With ωB97M-V//ωB97X-D3(BJ), we obtain for gaseous RhCl (name: rhodium monochloride) (remark: not checked against measurements; spin-contaminated) a vertical electron affinity of 1.44 eV, an adiabatic electron affinity of 1.52 eV and an anion vertical detachment energy of 1.52 eV. Calculations on gaseous TeI4 (name: tellurium tetraiodide) with CCSD(T)//ωB97X-D3(BJ) (remark: not checked against measurements; probably a little low, as the bonds to iodine come out too short) yield a vertical electron affinity of 2.34 eV and an anion vertical detachment energy of 3.83 eV. Calculations on gaseous Si(SiH3)Cl (name: chloro(silyl)silicon) with PBE0-D3(BJ)//ωB97X-D3(BJ) (remark: not checked against measurements) yield a vertical electron affinity of 1.55 eV, an adiabatic electron affinity of 1.77 eV and an anion vertical detachment energy of 1.95 eV. Calculations on gaseous GeCl2I (name: dichloroiodogermyl radical) with r²SCAN-D4//ωB97X-D3(BJ) (remark: not checked against measurements; probably a little low, as the bonds to iodine come out too short) yield a vertical electron affinity of 2.83 eV and an anion vertical detachment energy of 4.08 eV. With B2GP-PLYP-D3(BJ)//ωB97X-D3(BJ), we obtain for gaseous SnMeI (name: iodo(methyl)tin) (remark: not checked against measurements; probably a little low, as the bonds to iodine come out too short) a vertical electron affinity of 1.13 eV and an anion vertical detachment energy of 1.35 eV. With ωB97M-V//ωB97X-D3(BJ), we obtain for gaseous HfOI (name: iodooxohafnium) (remark: not checked against measurements; probably a little low, as the bonds to iodine come out too short) a vertical electron affinity of 1.95 eV and an anion vertical detachment energy of 2.14 eV. Calculations on gaseous WSF2 (name: difluorosulfidotungsten) with B2GP-PLYP-D3(BJ)//ωB97X-D3(BJ) (remark: not checked against measurements) yield a vertical electron affinity of 1.23 eV, an adiabatic electron affinity of 1.57 eV and an anion vertical detachment energy of 2.13 eV. With CCSD(T)//ωB97X-D3(BJ), we obtain for gaseous HfCl2I (name: dichloroiodohafnium) (remark: not checked against measurements; probably a little low, as the bonds to iodine come out too short) a vertical electron affinity of 1.39 eV and an anion vertical detachment energy of 1.53 eV. Calculations on gaseous SiBr3I (name: tribromoiodosilane) with r²SCAN-D4//ωB97X-D3(BJ) (remark: not checked against measurements) yield a vertical electron affinity of 0.45 eV, an adiabatic electron affinity of 1.62 eV and an anion vertical detachment energy of 2.86 eV. Calculations on gaseous ReF6 (name: rhenium hexafluoride) with CCSD(T)//ωB97X-D3(BJ) (remark: not checked against measurements) yield a vertical electron affinity of 4.09 eV and an adiabatic electron affinity of 4.51 eV. With r²SCAN-D4//ωB97X-D3(BJ), we obtain for gaseous CrOF4 (name: tetrafluorooxochromium) (remark: not checked against measurements) a vertical electron affinity of 4.36 eV, an adiabatic electron affinity of 4.80 eV and an anion vertical detachment energy of 5.01 eV. With PBE0-D3(BJ)//ωB97X-D3(BJ), we obtain for gaseous Cu(NH2)(acac) (name: (acetylacetonato)(amido)copper) (remark: not checked against measurements; the double hybrid and the other functionals disagree) a vertical electron affinity of 0.66 eV, an adiabatic electron affinity of 1.34 eV and an anion vertical detachment energy of 2.30 eV. Calculations on gaseous PtF (name: platinum monofluoride) with r²SCAN-D4//ωB97X-D3(BJ) (remark: not checked against measurements) yield a vertical electron affinity of 2.48 eV and an adiabatic electron affinity of 2.53 eV. Calculations on gaseous BaI (name: barium monoiodide) with ωB97M-V//ωB97X-D3(BJ) (remark: not checked against measurements; the neutral has a lower form; probably a little low, as the bonds to iodine come out too short) yield a vertical electron affinity of 1.01 eV. With ωB97M-V//ωB97X-D3(BJ), we obtain for gaseous CrO2F2 (name: difluorodioxochromium) (remark: not checked against measurements; unsure, as CCSD(T) disagrees; the double hybrid and the other functionals disagree) a vertical electron affinity of 3.19 eV, an adiabatic electron affinity of 3.85 eV and an anion vertical detachment energy of 4.44 eV. With B2GP-PLYP-D3(BJ)//ωB97X-D3(BJ), we obtain for gaseous MoF(NH2) (name: amidofluoromolybdenum) (remark: not checked against measurements; spin-contaminated) a vertical electron affinity of 0.59 eV.